Computed values

formula  space group  theory  result
cubic Ti₃W  Pm3̄n, No. 223  BLYP  electronic DOS in a window of about ±0.2 eV centered on the Fermi energy 2.120 states/eV per atom
Rh2PdSi2  P4/mbm  GGA-PBEsol  electronic DOS in a window of about ±0.2 eV centered on the Fermi energy 0.390 states/eV per atom; G_VRH 78.33 GPa; Young's modulus E in the Hill approximation 211.5 GPa; elastic stiffness constant C11 328.0 GPa; elastic stiffness constant C12 215.8 GPa; elastic stiffness constant C13 156.4 GPa
hexagonal LaPdSn  P6̄2m, No. 189  HSE06  electronic DOS in a window of about ±0.2 eV centered on the Fermi energy 0.224 states/eV per atom
SnGe3  P-4m2  LAK  electronic DOS in a window of about ±0.2 eV centered on the Fermi energy 0.026 states/eV per atom